With PBEsol, we obtain for Ba2AgO4 (I4/mmm) an E<sub>f</sub> of -1.68 eV/atom. With MACE-MPA-0 (machine-learned potential), we obtain for WNi3 (Pm-3m) a lowest Γ-point phonon frequency excluding acoustic modes (imaginary reported as negative) of 120.4 1/cm. With PBE0, we obtain for orthorhombic AlAs<sub>2</sub>Ga<sub>5</sub>P<sub>4</sub> (Pmm2) a calculated direct band gap of 2.762 eV. Calculations on Sr4Te3S (Pm-3m) with PBEsol yield a mean atomic volume of 34.0 Å³/atom. With HSEsol+SOC, we obtain for orthorhombic Sb<sub>2</sub>Zn (Pna2<sub>1</sub>) a mean atomic volume of 30.4 Å³/atom. Calculations on Mg3ZnS4 (I-42m) with PBEsol yield a calculated direct band gap of 2.963 eV. Calculations on AlB2-type VB2 (P6/mmm) (+1.5% shear strain between [0001] and [1-100]) with r2SCAN yield a DOS near E<sub>F</sub> (about ±0.2 eV) of 0.383 states/eV per atom, an avg. Fermi velocity v<sub>F</sub> of 5.098 10⁵ m/s, a total energy per atom referenced to zero strain of 1.246 meV atom⁻¹ and a τ of 3.478 GPa. With PET-OMat-S (machine-learned potential), we obtain for MnPt (Pmma) (remark: doubtful: it relaxed to a cell whose proportions differ from the given one's by over 8%) an E<sub>f</sub> of -0.36 eV/atom.